Crystal & Space group & Functional & Result \\
\hline
Ca$_{3}$Co$_{2}$Ge$_{7}$ & #65 & r²SCAN & formation energy per atom -0.37 eV per atom \\
Ba$_{2}$PdP$_{2}$ & #12 & r2SCAN+rVV10 & electron occupation of the 5p subshell per barium atom 6.0; E$_{F}$-referenced center of mass of the occupied Ba 5p partial DOS -13.24 eV; electron occupation of the 4d subshell per palladium atom 9.4; E$_{F}$-referenced center of mass of the occupied Pd 4d partial DOS -3.02 eV; electron occupation of the 3p subshell per phosphorus atom 4.3; E$_{F}$-referenced center of mass of the occupied P 3p partial DOS -2.20 eV \\
AgScSnS$_{3}$ & #62 & HSE & theoretical E$_{gap}$ 2.03 eV \\
(NH$_{4}$)$_{2}$VO(P$_{2}$O$_{7}$) & #100 & HSE & theoretical E$_{gap}$ 4.35 eV \\
Sr$_{2}$CrO$_{4}$ & #14 & r2SCAN+U & energy above the convex hull 5 meV/atom; density 4.62 g/cm³ \\
Ti$_{2}$Co$_{4}$Ga$_{3}$ & #164 & r²SCAN & electronic density of states at the Fermi level N(E$_{F}$) 0.35 per eV per atom \\
C24H26CuO4 & P-1 & HSE & magnitude of the largest Cu magnetic moment within atomic spheres 0.72 Bohr magnetons \\
YSc$_{3}$Ni$_{2}$ & #26 & r²SCAN & bare intraband plasma frequency ħω_p 2.53 eV; smallest principal Drude plasma energy ħω_p 1.82 eV; first (lowest) plasmon energy 12.80 eV; plasmonic figure of merit −ε′/ε″ at 633 nm 0.07; percentage of solar radiation absorbed by an opaque slab 45 %; daylight transmittance of a 10 nm film 29 % \\
La4P3 & R-3m & r2SCAN+rVV10 & Re(ε) at 633 nm 6.8; imaginary part of the dielectric function at 633 nm 5.0 \\
CaCu2SnS4 & I-42m & r²SCAN & conduction-band density-of-states effective mass 0.25 m_e; effective density of states in the conduction band at room temperature 3.2e+18 per cm³; spacing of the two lowest CBs 1.14 eV; m$_{h}$* 1.1 m_e; DOS effective mass m*$_{DOS}$ (holes) 1.8 m_e; effective density of states in the valence band at room temperature 5.9e+19 per cm³ \\
MgInGa4 & Immm & r²SCAN & formation energy per atom 0.00 eV per atom \\
Mo3NiRh4 & I4/mmm & r²SCAN & avg. Bader vol. (Mo) 13.2 Å^3; avg. Bader vol. (Ni) 11.1 Å^3; avg. Bader vol. (Rh) 15.2 Å^3 \\